[HSE06 ΔSCF on r²SCAN+rVV10 geometries] hydroxylated monoclinic ZrO2(-111), with 4.5 bridging OH per nm², surface Zr atom (bonded to 6 O, and to O of the adsorbate; 1.3 Å below the adsorbate-free surface's top heavy atom) beside intact adsorbed H2O2, coverage 0.75 per nm² (remark: its lab check passed, but had no case like this; at best metastable, as a reacted form is lower; a bond of the surface opens; less sure for a transition metal in a compound): binding energy offset of the zirconium 3d5/2 photoemission peak from the substrate's own peak = 0.36 eV